Simulation summary

Zn$_{2}$Au$_{4}$La$_{3}$ (C2/m) / r2SCAN / width of the energy range where the principal components of Re ε differ in sign 0.00 eV / interband ε$_{2}$ averaged over 800–2500 nm 45
ZnPd$_{6}$Ba$_{2}$Ge (C2/m) / r2SCAN / average Bader volume of Ba 26.2 Å³ / average Bader volume of Pd 21.9 Å³ / average Bader volume of Zn 15.9 Å³ / average Bader volume of Ge 17.1 Å³
PbN2Br2 (C2/m) / r²SCAN shifted to the HSE06 gap+SOC / n (λ = 589 nm, E nearly ⊥ ab) 1.99 / n$_{b}$(589 nm) 2.10 / principal refractive index at 589 nm (7° from a) 2.14
Rb$_{5}$OBr (C2/c) / r²SCAN+rVV10 / resistivity–mean free path product along the worst axis 120 ×10⁻¹⁶ Ω m²
InHg$_{2}$CsCl$_{8}$ (P$\bar{1}$) / r²SCAN+rVV10 / mean Bader charge on cesium atoms 0.89 e / mean Bader charge on mercury atoms 0.91 e / mean Bader charge on indium atoms 1.73 e / mean Bader charge on chlorine atoms -0.56 e
Ga$_{2}$IrMgBa (P4/mmm) / r2SCAN / site-projected magnetic moment of Ba 0.08 μ_B / site-projected magnetic moment of Ir 0.11 μ_B
Al$_{4}$PdIrCa$_{2}$ (Amm2), 193Ir Mössbauer spectrum / r2SCAN / Ir Mössbauer isomer shift with respect to iridium metal 1.15 mm/s
C13H13FO4S (P-1) / r²SCAN+rVV10 / energy spacing of the two uppermost valence bands 0.14 eV